Simulation summary

Within B3LYP-D4/C-PCM, the first intermediate on the neutral-water route for aqueous cleavage of the Si–O bond of Si(OSiH<sub>3</sub>)(OH)<sub>2</sub>–OH (cluster model of SiO<sub>2</sub>) (3 further explicit waters, in pure water, associative path; at this point: adduct) is found to have a silicon–oxygen separation along the bond to the leaving group of 1.671 Å.
Within B3LYP-D4/C-PCM, the third intermediate of the wet etch of SiO<sub>2</sub> by aqueous H<sub>3</sub>PO<sub>4</sub>, for cleavage of the Si-O bond of the cluster SiF<sub>3</sub>-OSi(OH)<sub>3</sub> (2 further explicit waters, etchant at 1 mol/L, associative path; at this point: adduct) is found to have a silicon–oxygen separation along the bond to the leaving group of 1.925 Å.